a-InGaZnO (In:Ga:Zn = 3:1:1), O atom (bonded to 2 In and 1 Ga; 3.07 Å from the defect) at an O vacancy holding two H (charge +2; as one H on metal and a hydroxyl; the missing O was bonded to 2 In and 2 Zn; nearest metals In at 2.0 Å, Zn at 2.2 Å, In at 2.4 Å, Zn at 2.7 Å and Zn at 3.1 Å) by LAK on r²SCAN geometries (remark: such values missed their lab check; a learned potential made the glass) -> ¹⁷O NMR quadrupolar coupling parameter C_Q 3.62 MHz
amorphous In-Ga-Zn oxide (In:Ga:Zn = 2:2:1), O atom (bonded to 3 In and 1 Zn; 2.42 Å from the defect) at interstitial H (charge +1; as a hydroxyl; nearest metals Zn at 2.4 Å, Zn at 2.6 Å, In at 2.7 Å, In at 2.7 Å and In at 2.8 Å) by r²SCAN (remark: such values missed their lab check; a learned potential made the glass) -> ¹⁷O NMR quadrupolar coupling parameter C_Q 2.50 MHz, EFG tensor asymmetry 0.37
low-density non-crystalline InGaZnO4 (mass density 4.75 g/cm³), O atom (bonded to 2 In and 2 Ga at 1.99 to 2.27 Å), quenched structure 5, no defects by LAK on r²SCAN geometries (remark: such values missed their lab check; a learned potential made the glass) -> ¹⁷O NMR quadrupolar coupling parameter C_Q 2.32 MHz
amorphous In-Zn mixed oxide with a molar In-to-Zn ratio of 1:1, O atom (bonded to 1 In and 2 Zn; 3.86 Å from the defect) at interstitial H (charge -1; as H on metal; nearest metals Zn at 1.7 Å, Zn at 1.8 Å, In at 2.2 Å, Zn at 3.3 Å and Zn at 3.3 Å) by HSE06 on r²SCAN geometries (remark: such values missed their lab check; a learned potential made the glass; usually not the lowest form at this charge; includes a lasting rearrangement of the glass) -> ¹⁷O NMR quadrupolar coupling parameter C_Q 4.25 MHz
a-InGaZnO (In:Ga:Zn = 1:1:4), O atom (bonded to 4 Zn at 1.87 to 2.14 Å), quenched structure 1, no defects by HSE06 on r²SCAN geometries (remark: such values missed their lab check; a learned potential made the glass; the sign means little, as η is near 1) -> ¹⁷O NMR quadrupolar coupling parameter C_Q -3.34 MHz
a-InGaZnO (In:Ga:Zn = 2:1:2), O atom (bonded to 1 In, 1 Ga and 1 Zn; 2.64 Å from the defect) at an O vacancy holding one H (charge -1; as H on metal; the missing O was bonded to 2 Ga and 1 Zn; nearest metals Zn at 1.7 Å, Ga at 1.8 Å, Ga at 2.6 Å, Zn at 2.9 Å and In at 3.2 Å) by LAK on r²SCAN geometries (remark: such values missed their lab check; a learned potential made the glass; it may ionize in a larger cell; metals trap two of the electrons, and in HSE06 such forms are almost never as stable as charge +1; includes a lasting rearrangement of the glass) -> ¹⁷O NMR quadrupolar coupling parameter C_Q 4.53 MHz
amorphous In-Zn mixed oxide with a molar In-to-Zn ratio of 5:1, O atom (bonded to 3 In; 3.20 Å from the defect) at an O vacancy holding one H (charge +1; as H on metal; the missing O was bonded to 3 In and 1 Zn; nearest metals In at 2.0 Å, Zn at 2.5 Å, In at 2.6 Å, In at 2.8 Å and In at 3.0 Å) by LAK on r²SCAN geometries (remark: such values missed their lab check; a learned potential made the glass) -> ¹⁷O NMR quadrupolar coupling parameter C_Q 4.62 MHz
amorphous In-Zn mixed oxide with a molar In-to-Zn ratio of 1:3, O atom (bonded to 4 Zn; 3.63 Å from the defect) at interstitial H (charge -1; as a hydroxyl; nearest metals Zn at 2.4 Å, Zn at 2.4 Å, In at 2.5 Å, In at 2.6 Å and Zn at 3.4 Å) by LAK on r²SCAN geometries (remark: such values missed their lab check; a learned potential made the glass; it may ionize in a larger cell; metals trap two of the electrons, and in HSE06 such forms are almost never as stable as charge +1) -> ¹⁷O NMR quadrupolar coupling parameter C_Q -1.04 MHz